Simulation summary

| Crystal | Space group | Method | me* [m0] |
|---|---|---|---|
| Hg2Mg3S4Se | R3m | r2SCAN | 0.16 |
| CdZn3S3Se | Amm2 | LAK | 0.19 |